BaZn2 in C2/c by r²SCAN => CIELAB lightness L* 80, CIELAB a* -1, CIELAB b* -5, metric chroma C*ab 5
Ba2Pd4SnGe3 in P-4m2 by r²SCAN => CIELAB lightness L* 84, CIELAB a* -5, CIELAB b* 25, metric chroma C*ab 25